{"compound": "RbScSe2O6", "space_group": "P63mc, No. 186", "system": "Cl atom occupying an O lattice site (4-fold site), 1 of 24 replaced", "method": "HSE06", "substitution energy E_sub [eV]": 1.75}
{"compound": "ceria (CeO2)", "space_group": "Fm-3m, No. 225", "system": "C atom occupying an O lattice site, 1 of 32 replaced", "method": "MACE-MPA-0 (machine-learned potential)", "substitution energy E_sub [eV]": 8.25}
{"compound": "CdHg2Se2Te", "space_group": "Cm, No. 8", "system": "Sb atom occupying a Te lattice site, 1 of 6 replaced", "method": "PET-OMat-S (machine-learned potential)", "substitution energy E_sub [eV]": 1.09}
{"compound": "wolframite-type MgMoO4", "space_group": "P2/c, No. 13", "system": "vanadium atom occupying a Mo lattice site, 1 of 4 replaced", "method": "PBEsol", "substitution energy E_sub [eV]": 1.24}
{"compound": "CuGaCl2I2", "space_group": "P1, No. 1", "system": "Te atom occupying a Cl lattice site (site 1 of 2), 1 of 12 replaced", "method": "PBEsol", "substitution energy E_sub [eV]": 1.98}
{"compound": "Fe2Si", "space_group": "P-3m1, No. 164", "system": "Cd atom occupying a Si lattice site, 1 of 12 replaced", "method": "MACE-MPA-0 (machine-learned potential)", "substitution energy E_sub [eV]": 3.27}
{"compound": "Zr3SnN", "space_group": "Cmcm", "system": "O substituting for N, 1 in 6", "method": "HSE06", "substitution energy E_sub [eV]": -1.24}
{"compound": "ordered Hg0.4Zn0.6S", "space_group": "Cm, No. 8", "system": "Al atom occupying a Zn lattice site (site 3 of 3), 1 of 9 replaced", "method": "PET-MAD-S 1.6 (machine-learned potential)", "substitution energy E_sub [eV]": -0.54}
{"compound": "orthorhombic ZnSiN2", "space_group": "Pna21", "system": "S substituting for N (site 2 of 2), 1 in 16", "method": "r2SCAN+rVV10", "substitution energy E_sub [eV]": 4.03}
{"compound": "Zr3Fe2Cu2P4", "space_group": "P-3m1, No. 164", "system": "Ta atom occupying a Zr lattice site (next to 6 Cu and 6 P), 1 of 9 replaced", "method": "vdW-DF-cx", "remark": "doubtful: it includes the strain energy of another functional's geometry", "substitution energy E_sub [eV]": 2.17}
{"compound": "Ta2Ni3Zn", "space_group": "P63/mmc", "system": "W substituting for Ta, 1 in 12", "method": "HSE06", "remark": "doubtful: the cells may differ in a second way, such as a distortion that only some of them made, so their differences needn't come from the stated change", "substitution energy E_sub [eV]": 0.32}
{"compound": "Nb3WMo2Co7", "space_group": "R3m", "system": "Ag substituting for Mo (8-fold site), 1 in 8", "method": "MACE-MPA-0 (machine-learned potential)", "substitution energy E_sub [eV]": 2.00}
{"compound": "half-Heusler TiPtGe", "space_group": "F-43m", "system": "Ta substituting for Ti, 1 in 8", "method": "LDA", "substitution energy E_sub [eV]": 1.77}
{"compound": "La2Zn3AlGe4", "space_group": "C222, No. 21", "system": "Ni atom occupying a Ge lattice site (site 1 of 3), 1 of 12 replaced", "method": "r2SCAN", "substitution energy E_sub [eV]": -0.69}
{"compound": "Au3Sb2", "space_group": "R-3m, No. 166", "system": "As atom occupying a Sb lattice site, 1 of 14 replaced", "method": "r2SCAN+SOC", "remark": "doubtful: it includes the strain energy of another functional's geometry", "substitution energy E_sub [eV]": 0.39}
{"compound": "ordered Cd0.25Zn0.75O", "space_group": "P21, No. 4", "system": "As atom occupying an O lattice site (site 1 of 4), 1 of 16 replaced", "method": "PBEsol", "substitution energy E_sub [eV]": 4.95}